rev-vdW-DF2 predicts that gaseous Al2C14H42N4, the dimer of Al(C7H18N2)H3 (C7H18N2 has SMILES CN(C)CCCN(C)C) (from the crystal with space group Pbca, 8 formula units per primitive cell) has a total dipole moment of 1.35 D.
ωB97M-V//ωB97X-D3(BJ) predicts that the reactant complex of the gas-phase addition Ta((CH3)3CN)(N(CH3)2)3 + N2H4 → Ta((CH3)3CNH)(N(CH3)2)3(NH2NH) (singlet) (remark: not checked against measurements) has a H_rel (298 K, separated reactants as zero) of -41.8 kJ/mol.
r2SCAN + transition-state theory with r2SCAN vibrations predicts that Al8Mo3 in C2/m (stoichiometric crystal, cell with β = 101°) (remark: this method missed its lab check on diffusion in compounds; a lower path may exist) has a -d ln D/d(1/k_BT) at 300 °C, D being the net-transport (not tracer) diffusivity of Mo along a of 5.28 eV, a log₁₀ of the a-axis Mo diffusivity for net mass transport (not the tracer diffusivity) in cm²/s at 100 °C of -70.4, a log₁₀ of the a-axis Mo diffusivity for net mass transport (not the tracer diffusivity) in cm²/s at 300 °C of -45.5, a log₁₀ of the a-axis Mo diffusivity for net mass transport (not the tracer diffusivity) in cm²/s at 400 °C of -38.6, a pre-exponential term D_0 of Mo diffusion along [100] (net transport, not tracer) of 8 cm²/s and a ΔV* for Mo diffusion ∥ a (net transport, not tracer) of 1.48 atomic volumes.
RPBE ΔSCF on r2SCAN+rVV10 geometries gives a C atom (bonded to H and 2 C; C-C 1.34 to 1.50 Å; one of 2 alike) of gaseous 1,3-cyclohexadiene (chd) (isolated molecule) a C 1s binding energy (referenced to the vacuum level, calibrated to one measured line) of 289.88 eV and a ΔE_B(C 1s) relative to C bound to 4 H in CH₄(g) of -0.96 eV.
GGA-PBEsol gives amorphous Ti20Si80 (melt-quenched) (remark: a learned potential made the glass) a shortest Ti–Ti distance of 2.80 angstrom, a smallest distance between titanium and silicon atoms of 2.44 angstrom and a shortest Si–Si distance of 2.28 angstrom.
ωB97M-V/SMD//B3LYP-D4 predicts that the aqueous cleavage of the Sn-O bond of Sn(OH)3-OGa(OH)2(H2O) (a cluster model of an oxide of In, Ga, Zn or Sn, such as IGZO or ITO) by H3PO4 (3 further explicit waters, etchant at 1 mol/L, a second alternative to the lowest path found, a path on which the metal first binds the new group) (remark: this method missed its lab check; the metal has fewer neighbors than in many solids, so may react far more easily than its film; the metal may hold too few waters; ωB97M-V's barriers on metals are below measured ones; forms with a further bridge, which can be much lower, were left out) has a Δ‡G at 25 °C (greatest increase from the reactants or any preceding local minimum) of 60.9 kJ/mol.
GGA-PBEsol gives P21/c ZrO₂ with 12.5% of the cations replaced by Gd and 12.5% by Nb (unstressed, disorder represented by a single Zr₂₄Gd₄Nb₄O₆₄ quasirandom cell) (remark: not checked against measurements) a minimum pseudocubic lattice parameter of 5.145 angstrom, an intermediate pseudo-cubic cell parameter of 5.240 angstrom and a longest pseudocubic lattice parameter of 5.307 angstrom.
ωB97X-D3(BJ) predicts that gaseous Ta(NtBu)(NMe2)3⁻ (doublet, anion of: (tert-butylimido)tris(dimethylamido)tantalum) (remark: the ion is at best metastable) has a shortest center-to-ligand Ta-N distance of 1.825 angstrom, a maximum Ta–N distance (central atom to ligand) of 2.090 angstrom, a minimum N-Ta-N angle of 89 ° and a widest N–Ta–N angle of 124 °.